Task: estimate the r2SCAN+rVV10 result for initially clean Si(100)-p(2×2) with buckled dimers after adsorption of 6.8 HBr molecules per nm² (1.18 nm² supercell) (remark: a rebuilt layer, which a real surface needn't reach; this method missed its lab check on level shifts).
Answer: valence band edge of the slab, referenced to the vacuum level -6.02 eV and CBM of the slab vs. vacuum -4.44 eV

Task: estimate the r2SCAN+rVV10 result for the etch step (*O)3Si(OH) + HF(g) + HF(g) → (*O)3SiF + HF(g) + H2O(g) (HF replacing OH, with a second HF as the proton's relay) on SiO₂ (amorphous, free surface OH: 1.4 nm⁻²) (at the silicon atom originally bound to oxygen at 1.62, 1.64, 1.64 and 1.66 Å, with the 1.62 Å bond being cleaved, 1.45 nm² slab model) (remark: one patch of a glass that a learned potential made; one site of one small amorphous model; the surface is metastable, as it has a lower form).
Answer: energy of the highest occupied state of the initial slab, referenced to vacuum -8.00 eV and LUMO level of the slab before the etch step (E_vac = 0) -2.22 eV

Task: estimate the r2SCAN+rVV10 result for hydroxylated m-HfO₂ (001) surface, bridging OH density 7.6 nm⁻², following replacement of 3.8 OH nm⁻² by Cl (1.05 nm² supercell).
Answer: valence band edge of the slab, referenced to the vacuum level -7.54 eV and CBM of the slab vs. vacuum -3.12 eV

Q: What does r2SCAN+rVV10 give for the etch step (*N)3Si(NH2) + HF(g) → (*N)3SiF + NH3(g) (HF replacing NH2) on amorphous Si3N4 with 4.3 NH2 and 4.3 NH per nm² (at the Si that starts bonded to N at 1.73, N at 1.73, N at 1.79 and N at 1.79 Å, whose 1.73 Å bond breaks, 1.16 nm² cell) (remark: its edge-sharing tetrahedra may be unusually reactive; one patch of a glass that a learned potential made; one site of one small amorphous model; the surface is metastable, as it has a lower form)?
A: The vacuum-aligned highest occupied level of the product slab, free of gaseous products is -4.91 eV, the vacuum-referenced energy of the slab's lowest unoccupied state after reaction and desorption of any volatile product is -1.03 eV and the change in perpendicular dipole moment per cell from the starting surface to the end of the step (positive towards the vacuum, any evolved gas removed) is -0.25 e Å.